## bare Cu(111), bis(ethylcyclopentadienyl)ruthenium adsorbed on a full inhibitor layer of 1-hexene (bound by BuCHCH2 → C6H11* + ½ H2; 2.7 per nm²), 1.48 nm² cell, gas at 10 Pa
transition-state theory on r2SCAN+rVV10 results
remark: not checked against measurements; with estimated vibrations
log10(equilibrium coverage) of the molecularly adsorbed species at 250 °C, as a fraction of sites and with reactions neglected: -6.5

## aminated m-HfO2(001) with 3.8 bridging NH2/nm² and 3.8 bridging OH/nm², HfCl4 adsorbed, at a gas pressure of 10 Pa, in a 1.06 nm² simulation cell
transition-state theory on ωB97M-V//r2SCAN+rVV10 results
remark: not checked against measurements; the slab has a lower form
log10(equilibrium coverage) of the molecularly adsorbed species at 250 °C, as a fraction of sites and with reactions neglected: 0.0

## W (110), bare, dicarbonyl(methylcyclopentadienyl)(nitrosyl)molybdenum adsorbed on a full inhibitor layer of aniline (bound by aniline → C6H6N* + ½ H2; 2.7 per nm²), at a gas pressure of 10 Pa, in a 1.48 nm² simulation cell
transition-state theory on r2SCAN+rVV10 results
remark: not checked against measurements; with estimated vibrations
log10(equilibrium coverage) of the molecularly adsorbed species at 250 °C, as a fraction of sites and with reactions neglected: -6.3

## (2×1)-reconstructed Si(100) with each dimer capped by one NH2 and one H (NH2 groups all on the same side of the row), tricarbonyl(trimethylenemethane)ruthenium adsorbed on a full inhibitor layer of butanethiol (bound by BuSH + NH2* → C4H9S* + NH3; 3.4 per nm²), less one molecule per cell,, at a gas pressure of 10 Pa, in a 1.18 nm² simulation cell
transition-state theory on rev-vdW-DF2//r2SCAN+rVV10 results
remark: not checked against measurements; with estimated vibrations
log10(equilibrium coverage) of the molecularly adsorbed species at 250 °C, as a fraction of sites and with reactions neglected: -9.2

## bare TiN(100) surface, Mo(CO)6 adsorbed on a full inhibitor layer of trimethoxy(phenyl)silane (bound by SiPh(OMe)3 → SiC8H11O2* + CH3O*; 1.1 per nm²), less one molecule per cell,, at a gas pressure of 10 Pa, in a 1.78 nm² simulation cell
transition-state theory on r2SCAN+rVV10 results
remark: not checked against measurements; its electronic state is in doubt; with estimated vibrations
log10(equilibrium coverage) of the molecularly adsorbed species at 250 °C, as a fraction of sites and with reactions neglected: 0.0

## amorphous Al2O3 with 7.2 OH per nm², MoCl5 adsorbed on a full inhibitor layer of (dimethylamino)dimethyl(3,3,3-trifluoropropyl)silane (bound by SiMe2(C2H4CF3)(NMe2) + H* → SiC5H10F3* + C2H7N; 1.8 per nm²), 1.11 nm² cell, gas at 10 Pa
transition-state theory on r2SCAN+rVV10 results
remark: not checked against measurements; one patch of a glass that a learned potential made; the slab has a lower form; with estimated vibrations
log10(equilibrium coverage) of the molecularly adsorbed species at 400 °C, as a fraction of sites and with reactions neglected: -9.2

## β-Si3N4(0001) with 6.0 Cl and 6.0 NH per nm², HfCl4 adsorbed, 1.50 nm² cell, gas at 10 Pa
transition-state theory on optB88-vdW//r2SCAN+rVV10 results
remark: not checked against measurements
log10(equilibrium coverage) of the molecularly adsorbed species at 250 °C, as a fraction of sites and with reactions neglected: -8.9

## OH-terminated disordered RuO2 layer on Ru(0001) at 3.8 OH/nm², modelling native ruthenium oxide, tricarbonyl(trimethylenemethane)ruthenium adsorbed on a full inhibitor layer of butylphosphonic acid (bound by BuPO3H2 + OH* → PC4H10O3* + H2O; 3.8 per nm²), less one molecule per cell,, at a gas pressure of 10 Pa, in a 1.57 nm² simulation cell
transition-state theory on rev-vdW-DF2//r2SCAN+rVV10 results
remark: not checked against measurements; its electronic state is in doubt; one patch of a glass that a learned potential made; the reference layer relaxed to a lower form; with estimated vibrations
log10(equilibrium coverage) of the molecularly adsorbed species at 250 °C, as a fraction of sites and with reactions neglected: -9.6

## α-cristobalite SiO2(101) with 4.9 Cl per nm², tetrakis(ethylmethylamido)hafnium adsorbed, 1.63 nm² cell, gas at 10 Pa
transition-state theory on HSE06-D3(BJ)//r2SCAN+rVV10 results
remark: not checked against measurements
log10(equilibrium coverage) of the molecularly adsorbed species at 250 °C, as a fraction of sites and with reactions neglected: -8.4

## Ru (0001), bare, dicobalt hexacarbonyl tert-butylacetylene adsorbed on a full inhibitor layer of (dimethylamino)trimethylsilane (bound by SiMe3(NMe2) → SiC5H14N* + ½ H2; 1.9 per nm²), less one molecule per cell,, at a gas pressure of 10 Pa, in a 1.57 nm² simulation cell
transition-state theory on optB88-vdW//r2SCAN+rVV10 results
remark: not checked against measurements; with estimated vibrations
log10(equilibrium coverage) of the molecularly adsorbed species at 250 °C, as a fraction of sites and with reactions neglected: 0.0

## model of the native oxide film on cobalt, wurtzite CoO(0001) with bridging OH at a surface density of 5.7 nm⁻², tetrakis(dimethylamido)hafnium adsorbed on a full inhibitor layer of 3-hexyne (bound by hexyne + H* → C6H11*; 2.8 per nm²), less one molecule per cell,, at a gas pressure of 10 Pa, in a 1.40 nm² simulation cell
transition-state theory on HSE06-D3(BJ)//r2SCAN+rVV10 results
remark: not checked against measurements; it binds more strongly between the inhibitors; rates may be too high at low temperature; with estimated vibrations
log10(equilibrium coverage) of the molecularly adsorbed species at 250 °C, as a fraction of sites and with reactions neglected: -7.0

## clean C54-TiSi2(001), MoCl5 adsorbed on a full inhibitor layer of ethanol (bound by EtOH → C2H5O* + H*; 5.1 per nm²), less one molecule per cell,, at a gas pressure of 10 Pa, in a 1.57 nm² simulation cell
transition-state theory on optB88-vdW//r2SCAN+rVV10 results
remark: not checked against measurements; the slab has a lower form; with estimated vibrations
log10(equilibrium coverage) of the molecularly adsorbed species at 400 °C, as a fraction of sites and with reactions neglected: 0.0

## Cu2O(100) surface bearing 5.6 bridging OH groups per nm², representing the native oxide of copper, bis(ethylcyclopentadienyl)ruthenium adsorbed on a full inhibitor layer of 3-hexyne (bound by hexyne + H* → C6H11*; 2.8 per nm²), less one molecule per cell,, at a gas pressure of 10 Pa, in a 1.43 nm² simulation cell
transition-state theory on rev-vdW-DF2//r2SCAN+rVV10 results
remark: not checked against measurements; with estimated vibrations
log10(equilibrium coverage) of the molecularly adsorbed species at 250 °C, as a fraction of sites and with reactions neglected: -6.2

## Co (0001), bare, H2O adsorbed on a full inhibitor layer of acetylacetone (enol) (bound by Hacac → C5H7O2* + ½ H2; 2.7 per nm²), at a gas pressure of 10 Pa, in a 1.47 nm² simulation cell
transition-state theory on rev-vdW-DF2//r2SCAN+rVV10 results
remark: r2SCAN+rVV10 missed its lab check on layers' densities and losses
log10(equilibrium coverage) of the molecularly adsorbed species at 250 °C, as a fraction of sites and with reactions neglected: -7.7

## (0001)-oriented wurtzite ZnO with a hydroxyl-terminated surface carrying 5.6 bridged OH groups/nm², HfCl4 adsorbed on a full inhibitor layer of (dimethylamino)trimethylsilane (bound by SiMe3(NMe2) + H* → SiC3H9* + C2H7N; 2.8 per nm²), less one molecule per cell,, at a gas pressure of 10 Pa, in a 1.44 nm² simulation cell
transition-state theory on HSE06-D3(BJ)//r2SCAN+rVV10 results
remark: not checked against measurements; the polar slab has an unscreened field; with estimated vibrations
log10(equilibrium coverage) of the molecularly adsorbed species at 250 °C, as a fraction of sites and with reactions neglected: 0.0